DFT (PBEsol) run on In7N2P2Sb3 in R3m finished: electronic density of states near the Fermi level (within about 0.4 eV) = 0.154 states/eV per atom
HSE06 hybrid DFT run on Ba8La in I4/mmm, neutral barium vacancy defect (next to 10 Ba and 2 La), 27-atom host supercell finished: electronic density of states near the Fermi level (within about 0.4 eV) = 1.448 states/eV per atom
HSE06 hybrid DFT run on ScAu4Zn3 in P4/mmm, neutral zinc vacancy defect (site 3 of 3), 32-atom host supercell finished: electronic density of states near the Fermi level (within about 0.4 eV) = 0.310 states/eV per atom
WC run on Mo5Ag2 in I4/mmm, zinc replacing silver, with 25% zinc finished: electronic density of states near the Fermi level (within about 0.4 eV) = 0.809 states/eV per atom
HISS run on MgSc5Se6 in C2/m finished: electronic density of states near the Fermi level (within about 0.4 eV) = 0.412 states/eV per atom
r2SCAN meta-GGA run on Hf2MoSi2 in P4/mbm finished: electronic density of states near the Fermi level (within about 0.4 eV) = 0.324 states/eV per atom, arithmetic mean of the Voigt and Reuss shear moduli = 118.7 GPa, aggregate Young's modulus Y (VRH) = 292.7 GPa, elastic stiffness constant C11 = 327.4 GPa, elastic stiffness constant C12 = 137.6 GPa, elastic stiffness constant C13 = 111.7 GPa
HISS run on LaI2 in Cm, neutral I vacancy (site 1 of 2), 36-atom cell finished: electronic density of states near the Fermi level (within about 0.4 eV) = 0.746 states/eV per atom
vdW-DF2 run on IrO2 in P4_2/mnm, sodium replacing iridium, 1 out of 8 finished: electronic density of states near the Fermi level (within about 0.4 eV) = 0.528 states/eV per atom
DFT (PBEsol) run on Zr6CN in P-31c, boron replacing nitrogen, 1 out of 4 finished: electronic density of states near the Fermi level (within about 0.4 eV) = 0.954 states/eV per atom
HSE06 hybrid DFT run on Sr2Pd4CuSn3 in P-4m2, platinum replacing palladium (site 1 of 3), 1 out of 16 finished: electronic density of states near the Fermi level (within about 0.4 eV) = 0.426 states/eV per atom
DFT (PBEsol) run on Sm2CrMoO8 in I-4m2 finished: electronic density of states near the Fermi level (within about 0.4 eV) = 1.372 states/eV per atom, spin polarisation of the electronic states near the Fermi level = 97.79 %, largest local spin magnetic moment μ_spin = 5.283 μ_B
DFT (PBEsol) run on PtPdAgB in R3m finished: electronic density of states near the Fermi level (within about 0.4 eV) = 0.243 states/eV per atom